Simulation summary

Pt1 W1 (space group #123), -3% uniaxial strain parallel to [110] / optB88-vdW / N(E) within ~0.2 eV of E_F: 0.714 states/eV per atom / ⟨v_F⟩: 4.631 10⁵ m/s / elastic strain energy: 8.851 meV/atom / axial stress under uniaxial loading (tensile positive): -5.700 GPa
C2 Hf1 Si1 (space group #186) / r2SCAN meta-GGA / bulk modulus K: 173 GPa
FePdNi (space group Imm2) / DFT (PBEsol) / maximum distance from Fe to its first-shell neighbors: 2.791 Å
Ir1 S6 Sr2 Ti1 (space group #87), at p = 3 GPa / DFT (PBE) / V/N: 20 Å³ per atom